First-principles data

CrB-type YSi, Y-site Hf, 1 out of 16
functional: HISS
D(E) averaged from about 0.4 eV below to about 0.4 eV above EF: 0.382 states/eV per atom

Pt5SnSb in P4/mmm
functional: HSE06
D(E) averaged from about 0.4 eV below to about 0.4 eV above EF: 0.294 states/eV per atom

W2Mo3S2Se8 in Cm
functional: rVV10
cell volume per atom: 20.8 Å3/atom

DyVO4 in I41/a, (001) surface, 5.6 Å film
functional: r²SCAN
remark: doubtful: the cell isn't fully relaxed
electron affinity: 5.24 eV

Zr2GaN(11-20) slab in R3m, 9.7 Å thin film
functional: r²SCAN
mean nearest-neighbour distance: 2.304 Å
slab thickness d between the centres of the outermost atoms: 8.096 Å
shortest interatomic distance d_min: 2.088 Å

L12 MnPt3(3 1 1) slab, 5.8 Å thin film
functional: PBEsol+SOC
magnetic moment per atom: 1.09 μ_B/atom

Na6CdGe2 in C2/m, Cd-site Sb, 1 out of 4
functional: LDA
remark: doubtful: it includes the strain energy of another functional's geometry
substitution energy E_sub: 0.23 eV

RbAlSbH(11-20) slab in R3m, 17.5 Å thin film
functional: r²SCAN
E_vac − E_VBM: 3.82 eV

Ga8Te3Se4S in Pm, neutral Te vacancy (site 3 of 3), 32-atom cell, from the pure elements
functional: rVV10
formation energy E_f: 2.21 eV

Ba4Sn2Bi5 in P2/m
functional: GGA-PBEsol
cell volume per atom: 36.5 Å3/atom

La2PbI2 in P-3m1, isolated sheet, 3 layers thick
functional: r²SCAN+D3(BJ)
cleaving energy: 0.20 J m-2

Mn2FeAs(1 1 0) slab in F-43m, 6.0 Å thin film
functional: GGA-PBEsol
remark: doubtful
E_vac − EF: 4.49 eV

Rh2Pt in P-3m1, Ag substituting for Pt, 1 in 9
functional: r²SCAN
unit-cell edge length a: 2.727 Å
unit-cell edge length c: 6.668 Å
average distance from the dopant site to its 12 nearest neighbors: 2.751 Å
change in average atomic volume: 0.377 %

YAuAgIn, thin film exposing the (110) face, approximately 10 Å thick, with Cu on the outermost Ag sites
functional: GGA-PBEsol
E_vac − EF: 3.80 eV

Cd3Tl2Sb3 in P-1, Sb-site Se (next to 3 Cd and 1 Sb), 1 out of 12
functional: r²SCAN
remark: doubtful: it includes the strain energy of another functional's geometry
substitution energy E_sub: -0.24 eV

LaIrGe(0 0 1) slab in P213, 9.7 Å thin film
functional: GGA-PBEsol
surface energy: 1.32 J m-2

SrLa2P in R3m, (11-20) surface, 6.1 Å film
functional: GGA-PBEsol
E_vac − EF: 2.61 eV

CaRu2CP(1 0 0) slab in Cmcm, 7.5 Å thin film
functional: r²SCAN
computed energy band gap: 0.00 eV

melilite-type Ba2CuGe2O7, O-site N (next to 2 Ge), 1 out of 28
functional: r²SCAN
unit-cell edge length a: 8.508 Å
unit-cell edge length c: 5.447 Å
average distance from the dopant site to its 2 nearest neighbors: 1.828 Å
change in average atomic volume: 0.394 %

Ir4PbGe3 in Pm
functional: PET-OMAD-S (machine-learned potential)
remark: doubtful: the cell and its end members may not have kept one structure
enthalpy of mixing ΔH_mix from the Pnma end members IrGe and IrPb: 54.60 meV per atom

Ta3Mo2Rh, (010) film, about 13 Å thick ({110} on the underlying cubic axes), with W for the outermost Mo
functional: r²SCAN
E_vac − EF: 4.86 eV

HgTe in P3221, Hg-site vanadium, 1 out of 12
functional: GGA-PBEsol
remark: doubtful: the moment doesn't fit the electron count, so bands are partly filled on this k-mesh
M_tot per cell: 2.889 μ_B
maximum local spin moment: 2.376 μ_B

Ca2Cu3Ge in P63/mmc, neutral Cu vacancy, 36-atom cell
functional: GGA-PBEsol
D(E) averaged from about 0.4 eV below to about 0.4 eV above EF: 0.398 states/eV per atom

Sr2PtPd3 in R-3m, neutral interstitial H, supercell of 24 atoms
functional: HSE06
D(E) averaged from about 0.4 eV below to about 0.4 eV above EF: 0.312 states/eV per atom

Mg3Y2Au4 in P-3m1, (10-10) surface, 16.4 Å film
functional: PET-OMAD-S (machine-learned potential)
remark: doubtful: the cells may differ in a second way, such as a distortion that only some of them made, so their differences needn't come from the stated change
surface energy: 1.05 J m-2

Zr2InN, thin film exposing the (11-20) face, ca. 10 Å thick, in the ordered crystal's own setting, outermost In sites occupied by Ga
functional: GGA-PBEsol
D(E) averaged from about 0.2 eV below to about 0.2 eV above EF: 0.474 states/eV per atom

VIr3 in Pm-3m, Ir-site Ru, 1 out of 24
functional: r²SCAN+rVV10
substitution energy E_sub: 0.38 eV

Bi2Si2O7 in C2/m
functional: SG4
reciprocal of the direction-averaged inverse hole effective mass: 0.895 m_0

K2SrCd2O4 in C2/m
functional: HISS
computed energy band gap: 3.36 eV

double perovskite Sc2MnNiO6
functional: HSE06
remark: not the ground state
computed energy band gap: 3.29 eV

Mg2La3Ag in P4/mmm, Ag-site Cu, 1 out of 4
functional: r²SCAN+SOC
substitution energy E_sub: 0.40 eV

BaSr2Zn in P4mm, (110) surface, 5.7 Å film
functional: r²SCAN+SOC
remark: doubtful: it includes the strain energy of another functional's geometry
surface energy: 0.40 J m-2